DFT results

## H$_{2}$SO$_{4}$-assisted hydrolysis of the Si–N bond in the silicon nitride cluster model Si(NH$_{2}$)$_{3}$-NHSiH$_{3}$ in aqueous solution, 1 M pre-complexed etchant, +3 explicit H2O, associative route
ωB97M-V/C-PCM//B3LYP-D4 results
remark: this method missed its lab check
Gibbs free energy of the reactant complex relative to the separated reactants at 25 °C: -31.8 kJ mol⁻¹
free energy of the Si–O bond-forming transition state TS1 relative to the isolated reactants at 25 °C: -30.5 kJ mol⁻¹
ΔG(INT1, adduct) at 25 °C relative to separated reactants: -57.8 kJ mol⁻¹
ΔG of the second intermediate vs. separated reactants (adduct, 25 °C): -89.2 kJ mol⁻¹
free energy of the H-transfer transition state TS3 relative to the isolated reactants at 25 °C: -84.3 kJ mol⁻¹
G(INT3, adduct) − G(separated reactants) at 25 °C: -103.5 kJ mol⁻¹

## amorphous In-Ga oxide (In:Ga = 1:5), Ga atom (bonded to 4 O; 3.66 Å from the defect) at an O vacancy holding one H (charge -1; as H on metal; the missing O was bonded to 3 Ga; nearest metals Ga at 1.8 Å, Ga at 1.9 Å, Ga at 2.2 Å, Ga at 3.3 Å and Ga at 3.9 Å)
r²SCAN results
remark: such values missed their lab check; a learned potential made the glass; metals trap two of the electrons, and in HSE06 such forms are almost never as stable as charge +1; the sign means little, as η is near 1
quadrupole interaction constant C_Q of the ⁷¹Ga nucleus: 14.2 MHz
quadrupole asymmetry parameter η: 0.95

## Au on W's site in free-standing monolayer 2H-WS2
r²SCAN+rVV10+SOC results
remark: such values missed their lab check
(0/+1) CTL above the VBM: 0.16 eV
(0/+1) CTL below the CBM: 1.55 eV
Fermi-level position of the +1/0 charge-state transition, with the vacuum level as zero: -5.56 eV
(-1/0) CTL above the VBM: 1.13 eV
(-1/0) CTL below the CBM: 0.58 eV
Fermi-level position of the 0/-1 charge-state transition, with the vacuum level as zero: -4.59 eV

## a-InGaZnO (In:Ga:Zn = 10:1:1), O atom (neighbours In at 2.11 Å (which has 5 O), In at 2.25 Å (6 O), In at 2.25 Å (5 O), In at 2.30 Å (5 O)), defect-free, melt-quenched sample 4, broadened by 1 eV, energy scale aligned to the experimental peak of ZnO
r²SCAN with half a core hole results
remark: such values missed their lab check; a learned potential made the glass
E$_{onset}$ (O K-edge, σ = 0.25 Mb): 531.18 eV
spectral centroid E$_{c}$ of the oxygen K-edge absorption in the range 528 to 548 eV: 538.08 eV
1st peak energy in O K-XANES (of 2 peaks): 533.1 eV
hν at the 2nd of 2 O K-edge absorption maxima: 537.8 eV

## gas-phase silylation MoH2Cp2 + SiH4 → MoH(SiH3)Cp2 + H2
ωB97M-V//ωB97X-D3(BJ) results
remark: not checked against measurements
reaction enthalpy ΔH$_{r}$ (298 K): -26.5 kJ mol⁻¹
Gibbs free energy of the products relative to the reactants at 100 °C and 1 bar: -16.4 kJ mol⁻¹
Gibbs free energy of the products relative to the reactants at 200 °C and 1 bar: -14.0 kJ mol⁻¹
Gibbs free energy of the products relative to the reactants at 300 °C and 1 bar: -11.9 kJ mol⁻¹
Gibbs free energy of the products relative to the reactants at 400 °C and 1 bar: -10.1 kJ mol⁻¹

## amorphous HfO$_{2}$ with 6.7×10¹⁴ OH/cm², reaction Hf(NMe2)4 → HfC8H24N4(H)* (in which the surface's O-H bond parts, with what it took from the surface in brackets; Hf(NMe2)4 = tetrakis(dimethylamido)hafnium) at a full inhibitor layer of methanesulfonic acid (bound by MeSO3H + OH* → CH3SO3* + H2O; 4.2 per nm²), supercell area 1.19 nm², p$_{gas}$ = 10 Pa
transition-state theory on optB88-vdW//r²SCAN+rVV10 results
remark: not checked against measurements; one patch of a glass that a learned potential made; other bonds change too; with estimated vibrations
common logarithm of the forward reaction rate coefficient (per second, from the adsorbed state) at 250 °C: 0.1

## an O vacancy holding two H in amorphous InGaZnO4, mean over sites, Fermi level at the conduction band minimum, against ½O2 and ½H2
HSE06 results
remark: a learned potential made the glass; not checked against measurements; some of its traps are shallow in r2SCAN, and may ionise in a larger cell
formation energy of the defect in the 0 charge state: 3.81 eV

## substitutional Ni at the Ir site 0.8 Å below the Si-terminated IrSi(011) surface, indices refer to a cell with b < a < c
RPBE on rescaled rev-vdW-DF2 geometries results
remark: the same calculation in rev-vdW-DF2 missed its lab check on pure metals
energy change on replacing one Ir with Ni (solid Ir and ferromagnetic solid Ni reservoirs): 0.04 eV
impurity segregation energy, E(this site) − E(same site type 3.5 Å deep): -0.01 eV

## gaseous TiFCl3, name: trichlorofluorotitanium
r²SCAN-D4//ωB97X-D3(BJ) results
remark: not checked against measurements
IE_ad: 11.25 eV
EA_vert: 1.63 eV
electron affinity (adiabatic): 2.24 eV
VDE of the anion: 2.67 eV

## gaseous AsOI2, name: diiodooxoarsenic
ωB97M-V without VV10//ωB97X-D3(BJ) results
remark: not checked against measurements
mean electronic polarisability at zero frequency: 17.0 Å³

## p(2×2) asymmetric-dimer reconstruction of clean Si(100), surface Si atom (bonded to 3 Si, and to N of the adsorbate; 0.4 Å below the adsorbate-free surface's top heavy atom; one of 2 alike) beside intact adsorbed HfCp(NMe2)3, at a coverage of 0.85/nm²
r²SCAN on r²SCAN+rVV10 geometries results
remark: partly dissociated, with a bond stretched by over 18%
Bader effective charge of silicon in the ground state: 0.39 e
final-state Bader charge of Si, including the core-hole charge: -0.53 e
peak-to-peak variation of the initial-state silicon 2p3/2 shift among like atoms: 0.08 eV

## Al(CH3)Cl2 adsorbed on Cu(111)
r²SCAN+rVV10//rev-vdW-DF2 results
remark: the same calculation in rev-vdW-DF2 missed its lab check
binding energy to the surface (negative if bound): -1.59 eV
E$_{form}$ using solid Al and CH$_{4}$, HCl and H$_{2}$ gases as references: -3.14 eV